First-principles data

AsS2 in P21, As vacancy, site 2a at 0.27 0.28 0.94, in the growth that favours it most / r2SCAN+rVV10 with HSE06 band edges (remark: From another starting structure this defect rearranged the whole cell, so a lower form exists, its energies are upper limits, and its levels may be wrong) / formation energy (charge +1, Fermi level at VBM) 0.11 eV / formation energy (charge 0, Fermi level at VBM) 1.35 eV / formation energy (charge -1, Fermi level at VBM) 2.28 eV
BeAl2SiN4 in I-42m, carbon on the nitrogen site (C_{N}) / r2SCAN with HSE06 band edges / PL band width W(300 K) for electron capture by the 0 state 0.62 eV
SnV2O7 in Pa-3 / r²SCAN / energy above the convex hull 0.0 meV per atom / cohesive energy (E_coh) 5.54 eV atom⁻¹ / D_calc 3.27 g cm⁻³ / ΔHf (incl. SOC) -2.293 eV atom⁻¹
Ba4SeS3 in Cmmm, potassium on the barium site (K_{Ba}), Wyckoff position 4g (0.24, 0, 0) / r2SCAN+rVV10 with HSE06 band edges (remark: further charges may be stable) / number of unpaired electrons (q = 0) 1 / number of unpaired electrons (q = -1) 0.00